Simulation summary

[harmonic transition-state theory on r2SCAN+rVV10//rev-vdW-DF2] conversion of the ring species cyclo[C(CC)CCH(O)CHCHCH]* to cyclo[C(CC)CCH(O)CCHCH]* with release of H* onto Mo(111) (remark: the same calculation in rev-vdW-DF2 missed its lab check on barriers): log10 of the forward rate coefficient in s⁻¹ at 200 °C = 0.7, log10 of the forward rate coefficient in s⁻¹ at 300 °C = 3.0, log10 of the forward rate coefficient in s⁻¹ at 400 °C = 4.6, 300 °C reverse rate constant per site at unit coverages, log10(k/s⁻¹) = 2.7
[DD-RSH-CAM] B1 MgO, B_O: highest thermodynamically stable charge state = 5 e, lowest thermodynamically stable charge state = -3 e
[rev-vdW-DF2] reaction CH3NCH* → CH3N* + CH* on Mo/Si-terminated tetragonal MoSi2(110) (remark: this method missed its lab check): energy barrier for the surface reaction from the adsorbed initial state = 1.26 eV
[r2SCAN-D4//ωB97X-D3(BJ)] the gas-phase dissociative ionization e⁻ + MoO2Cl2(OH2) → MoOCl2(OH2) + O⁺ + 2 e⁻ (remark: not checked against measurements): thermochemical threshold E_th(0 K) = 19.67 eV
[DD-r2SCAN] 4H-SiC in P63mc, interstitial Ag, net spin 1 μB at charge +2 and 0 μB at charge +1, in a metastable form at charge +1 (remark: from an extrapolated curve; such barriers missed their lab check, and real ones can be far lower): E_b,p (classical, CC diagram, q = +1 before capture) = 0.17 eV
[rev-vdW-DF2 on r2SCAN+rVV10 geometries] Si28B6P4O75 model of BPSG with three B and two P for every 14 Si, one CH4 molecule, lowest-energy site in one cell, centered 2.93 Å from the nearest atom of the pristine glass, shortest contact H–O 2.55 Å (remark: not checked against measurements; the glass is a bond-switching model): insertion energy (from the gas phase, negative when bound) = -0.23 eV
[r2SCAN meta-GGA] tetragonal (P42/nmc) HfO2 doped with 3.12 at.% Ce (cation basis), no applied stress, one SQS realization with cell contents Hf31CeO64 (remark: the same calculation in r2SCAN+rVV10 missed its lab check): energy relative to the polar o-phase (Pca2_1) = 75.7 meV per formula unit
[transition-state theory on optB88-vdW//r2SCAN+rVV10] non-crystalline Al2O3 with 7.2 surface OH groups per square nanometer, reaction MoCl5 → MoCl4* + Cl* at a full inhibitor layer of butylsilane (bound by SiH3(nBu) + H* → SiC4H11* + H2; 2.7 per nm²), less one molecule per cell,, 1.11 nm² periodic slab, gas held at 10 Pa (remark: not checked against measurements; from a constrained structure, not a true saddle; one patch of a glass that a learned potential made; the constraint may raise the top; the slab has a lower form; with estimated vibrations): log10(k/s⁻¹) from the adsorbed state at 400 °C = 8.6
[optB88-vdW//rev-vdW-DF2] surface reaction Ti(NH2)Cl3_ads → Ti(NH2)Cl2_ads + Cl_ads on TiN(100), N/Ti termination (remark: the same calculation in rev-vdW-DF2 missed its lab check): energy barrier for the surface reaction from the adsorbed initial state = 1.15 eV
[r2SCAN+rVV10] methyl-terminated amorphous SiO2 with residual OH (2.8 Si-CH3 and 1.4 OH per nm²), a model of SiOCH, reaction C2H3O2* + H2 → AcOH + H* at a full inhibitor layer of acetic acid (bound by AcOH + OH* → C2H3O2* + H2O; 0.7 per nm²), slab cell with a surface area of 1.45 nm² (remark: one patch of a glass that a learned potential made; the slab may have a lower form): QTAIM charge of the reacting Si atom at the transition state = 3.30 e
[RPBE on r2SCAN+rVV10 geometries] single Rh atom on a freestanding h-BN sheet, one layer thick, with a divacancy (remark: not checked against measurements; leaving the opening costs more): out-of-plane migration barrier through the layer from the landing site = 0.80 eV
[TASK] V_O near the a-HfO2/a-InGaZn4O7 interface, site with 2 Hf and 1 Zn neighbors in amorphous HfO2, 0.2 Å away from interface 1 (remark: one site in one model; shallow levels aren't counted; the defect moves or rebonds away from this site; a lower structure may be missing): stable charge state q for any E_F in the a-InGaZn4O7 gap = 2 e